Simulation summary

Calculations on ordered Ta$_{0.25}$Nb$_{0.75}$S$_2$ in R$\bar{3}$m, rhombohedral with r2SCAN+rVV10 (remark: metallic, and in good metals electrons carry most of the heat) yield a bulk over shear modulus of 1.81, a longitudinal sound speed of 4.03 km/s, a transverse sound speed of 2.27 km/s, a mean sound speed of 2.53 km/s, a Debye temperature of 278 K and a minimum lattice thermal conductivity of 0.65 W/(m K).